crystal & symmetry & case & functional & result \\
\hline
Pt$_{13}$Ag$_3$ & No. 187 & Ni$_{\mathrm{Pt}}$ defect (next to 2 Ag and 10 Pt), 1 in every 26 substituted & PBEsol & density of states within about 0.4 eV of the Fermi energy 1.119 states/eV per atom; spin polarization near the Fermi level -4.08 %; largest local spin magnetic moment μ$_{spin}$ 0.655 μB \\
Ni2AuInSb & P3m1 & (11-20) surface, 6.3 Å film & PBEsol & density of states within about 0.2 eV of the Fermi energy 0.701 states/eV per atom \\